Calculated properties

ordered GeSe0.25S0.75 (1-12) surface (No. 2), SeS termination above 2 S, from the bulk band edges; r2SCAN+rVV10; IP 5.4 eV
BaLu2O4 (001) surface (No. 62), O termination above BaO, from the bulk band edges; DFT-r2SCAN; IP 4.8 eV